Calculated properties

With rev-vdW-DF2, we obtain for CHCCHC(ads) → CCHCC(ads) + H(ads) on RuAl(110) with mixed Al/Ru termination a carbon-hydrogen distance in the activated complex (bond being broken) of 1.56 Å, a magnitude of the imaginary vibrational wavenumber at the saddle point, slab kept rigid of 915 cm⁻¹, a net charge on the adsorbate at the saddle point (Bader partitioning) of -1.79 e and a zero-point energy correction to the forward activation energy of -0.16 eV.
Calculations on the third intermediate in the aqueous cleavage of the Si-O bond of Si(OH)3-OB(OH)2 (a cluster model of borosilicate glass) by HF with H3PO4 (3 further explicit waters, etchant at 1 mol/L, its parts already together, associative path; at this point: adduct) with B3LYP-D4/C-PCM yield a Si-O bond distance (bond to the leaving group) of 2.062 Å, a new-bond length d(Si–F) of 1.661 Å and an angle subtended at the central atom by the added group and the leaving group of 178 deg.
With PBEsol + harmonic transition-state theory on rescaled r²SCAN geometries and vibrations, we obtain for O migration by the interstitial mechanism in ZrN [Fm-3m] (under 1 bar each of H2O and H2, as if the solution stayed dilute and no compound formed) (remark: not checked against measurements) a log₁₀ of the permeability Φ (atoms m⁻¹ s⁻¹) at 100 °C of -40.4, a log₁₀ of the permeability Φ (atoms m⁻¹ s⁻¹) at 400 °C of -13.2 and a log₁₀ of the permeability Φ (atoms m⁻¹ s⁻¹) at 800 °C of -0.4.
Calculations on the reaction Si-O + H2S → Si-SH + H-O of one molecule with one Si-O bond in amorphous SiO₂ with one OH group per six Si atoms (Si₃₆O₇₅H₆ model) (at one 1.61 Å bond picked for a low product, with the attacked Si bonded to 4 O, and the leaving O to 2 Si at an angle of 141° to the bond) with PBE0-D3(BJ) on r²SCAN+rVV10 geometries (remark: the glass is a bond-switching model) yield a calculated Eg(Γ) before the molecule arrives of 8.18 eV, a calculated Γ-point band gap of the supercell in the pre-reaction complex of 5.93 eV, a calculated Γ-point band gap of the cell at the transition state of 7.20 eV and a calculated product-state energy gap of the cell at the Gamma point of 6.51 eV.
With HSE06 on r²SCAN geometries, we obtain for a PKA on the O sublattice of HfO₂ (hafnium oxide) (monoclinic baddeleyite structure, axes a < b < c, β = 99°, bonded to 4 Hf, 192-atom cell at 0 K, kicked about 3° off the line of one of its bonds, away from that neighbour, 43° from pointing at a bonded neighbour, 129° from the c axis, on a line that passes 0.9 Å from the O atom 3.7 Å ahead, one trajectory after a recoil of 35.7 eV) (remark: not checked against measurements) a trajectory's peak potential energy above that of the defect-free crystal of 25.80 eV.
With HISS, we obtain for a nitrogen–aluminum divacancy (V_N–V_Al) in AlN (aluminum nitride) (net spin 1 μB at charge +3 and 0 μB at charge +2, in a metastable form at charge +2) (remark: the spin is unsure; may be a broken-symmetry spin state; this method missed its lab check) a (3+/2+) level relative to the valence band maximum of 1.03 eV and a (3+/2+) level's depth below the conduction band minimum of 5.59 eV.
Calculations on an extra Rh atom in OSG (SiCOH) in which one quarter of the bridges are CH₂ (charge +1, mean over cells' lowest sites) with r2SCAN meta-GGA (remark: this method missed its lab check; the glass is a bond-switching model) yield a NN distance around Rh of 2.14 Å.
Calculations on Si3H8 adsorbed on Si-terminated IrSi(011) (axes b < a < c) precovered with 7.6 Si per nm² (1.57 nm² cell) with optB88-vdW//rev-vdW-DF2 (remark: the same calculation in rev-vdW-DF2 missed its lab check on clean surfaces) yield an adsorption energy ΔE_ads (exothermic negative) of -0.68 eV.